{"formula": "HgZnS2", "sg": "R3m, No. 160", "xc": "PET-OMAD-S (machine-learned potential)", "lowest optical phonon at the zone centre (negative if imaginary) [cm⁻¹]": 39.96}